Computed values

## gas-phase electron-impact dissociative ionization e + CBrI₃ → CBrI₂⁺ + I + 2e
B2GP-PLYP-D3(BJ)//ωB97X-D3(BJ) results
remark: this method's mean absolute error is over its lab check's limit
thermochemical threshold energy at 0 K: 9.14 eV

## α-cristobalite SiO2(101) with 4.9 single silanols per nm², C atom (in C4H9AlO; bonded to 2 H and Al) of the adsorbed product of the step O-AlMe(OiPr)* + H → O-Al(OiPr)(CH2)* + H2 (earlier: AlMe2(OiPr) monomer binds at O-H and loses Me as CH4), coverage 0.61 per nm²
r2SCAN ΔSCF on r2SCAN+rVV10 geometries results
remark: not checked against measurements; the product may have lower forms; about the mean of a spin-split line
core-level C 1s binding-energy shift (relative to C bonded to 3 H and Al in gaseous AlMe2(OiPr)): 0.45 eV
initial-state part of the C 1s shift (relative to C bonded to 3 H and Al in gaseous AlMe2(OiPr)): 0.69 eV
final-state (screening) part of the C 1s shift (relative to C bonded to 3 H and Al in gaseous AlMe2(OiPr)): -0.24 eV

## gas-phase reaction WH5 → WH4 + H
a collision-limit estimate on CCSD(T)//PBE0-D3(BJ) results
remark: not checked against measurements
log10 of an upper bound on the high-pressure rate constant in s⁻¹ (200 °C): -10.2
log10 of an upper bound on the high-pressure rate constant in s⁻¹ (300 °C): -5.7
log10 of an upper bound on the high-pressure rate constant in s⁻¹ (400 °C): -2.5

## asymmetric 46.4° grain boundary (12 -11 5)/(16 -3 -5) (Σ29) in bcc Mo
r²SCAN results
radius of the largest interstitial hole, to the nearest nucleus: 2.16 Å